Computed values

MgAl3B8 in C2/m / DFT (r2SCAN) / energy relative to the Pmmm ordering 3.996 meV/atom
ZnNi2O4 in Fd-3m / CHGNet 0.3.0 (machine-learned potential) / cell volume per atom 10 Å3/atom
CdSnBr6 in R3 / r2SCAN+rVV10 (remark: doubtful: it includes the strain energy of another functional's geometry) / formation enthalpy -1.1 eV atom⁻¹
ordered ZnS0.8Te0.2 in I-4m2 / DFT-PBEsol / cell volume per atom 21 Å3/atom
ordered Ge0.5Si0.5C in P-6m2, [0001] axis strained uniaxially by -1% / PBE+D3(BJ) / cell volume per atom 14 Å3/atom
ZrGe2N4 in R3m / DFT-PBE / cell volume per atom 12 Å3/atom
MnFePt3Ni3 in P-4m2 / PET-OMat-S (machine-learned potential) / formation enthalpy -0.2 eV atom⁻¹
MnRuCo2Pb2 in P-3m1, [1-100] axis strained uniaxially by +1.5% / revPBE / DOS near EF (about ±0.2 eV) 0.564 states/eV per atom / near-EF spin polarization 16.08 % / largest on-site spin moment 3.402 Bohr magnetons